## Cl-covered Ni(111) at a coverage of 6.4 Cl atoms/nm², starting from the clean surface, 0.62 nm² supercell
RPBE//r2SCAN+rVV10 results
remark: its electronic state is in doubt; r2SCAN+rVV10 missed its lab check on level shifts
work function: 5.02 eV
change in work function from the unmodified surface: 0.10 eV